Ba2YTaO6 (I4/m), F on O's site, site 8h at 0.24 0.29 0 by r2SCAN with HSE06 band edges (remark: further charges may be stable) -> unpaired electron number in the q = +1 state 0.00, unpaired electron number in the q = 0 state 1
ordered Sr₀.₂Ca₀.₈O (C2/m), Li_Ca center, 4i position, fractional coordinates 0.4, 0, 0.6 by r2SCAN with HSE06 band edges -> unpaired electron number in the q = +2 state 1, unpaired electron number in the q = +1 state 0.00, unpaired electron number in the q = 0 state 1, unpaired electron number in the q = -1 state 0.00
ordered Sr₀.₅Ca₀.₅Se (P4/nmm), Mn_Ca center by r2SCAN+rVV10 with HSE06 band edges -> unpaired electron number in the q = +1 state 4, unpaired electron number in the q = 0 state 5
Rb2SrThS4 (P2/m), Li on Sr's site by r2SCAN+rVV10 with HSE06 band edges -> unpaired electron number in the q = +3 state 0.00, unpaired electron number in the q = +1 state 0.00, unpaired electron number in the q = 0 state 1, unpaired electron number in the q = -1 state 0.00
marcasite FeTe2 (Pnnm), Fe vacancy by r2SCAN with HSE06 band edges (remark: further charges may be stable) -> unpaired electron number in the q = 0 state 2, unpaired electron number in the q = -1 state 1, unpaired electron number in the q = -2 state 0.00
Al₂Ga₃P₃S₃ (Pmm2), Si_Al center by r2SCAN with HSE06 band edges -> unpaired electron number in the q = +1 state 0.00, unpaired electron number in the q = 0 state 1, unpaired electron number in the q = -1 state 0.00
Mo₃Bi₁₀O₂₄ (C2), V_O center, 4c site (0.11, 0.76, 0.42) by r2SCAN with HSE06 band edges (remark: further charges may be stable) -> unpaired electron number in the q = +2 state 0.00, unpaired electron number in the q = +1 state 1, unpaired electron number in the q = 0 state 0.00, unpaired electron number in the q = -1 state 1
Ga₅Bi₃O₁₂ (Ia-3d), Si_Ga center, Wyckoff 24d, x = 0.38, y = 0, z = 0.25 by r2SCAN with HSE06 band edges (remark: further charges may be stable) -> unpaired electron number in the q = +1 state 0.00, unpaired electron number in the q = 0 state 1